{"compound": "Ga4AlP5", "space_group": "I-4m2", "method": "r²SCAN", "remark": "without LO-TO splitting", "top optical phonon [cm-1]": 465}
{"compound": "Pb2TeS", "space_group": "R-3m", "system": "biaxial ε∥ = +1.5%, (0001) plane", "method": "GGA-PBE", "lowest optical phonon at the zone centre (negative if imaginary) [cm⁻¹]": -30.79}
{"compound": "MoRu4", "space_group": "P-6m2", "system": "biaxial ε∥ = +2%, (0001) plane", "method": "GGA-PBEsol", "density of states within about 0.2 eV of the Fermi level [states/eV per atom]": 0.955, "energy relative to the unstrained cell [meV/atom]": 20.49, "mean in-plane stress, positive in tension [GPa]": 11.56}
{"compound": "Cd2ZnS2Se", "space_group": "P3m1", "method": "PBE0", "computed smallest direct gap [eV]": 2.114}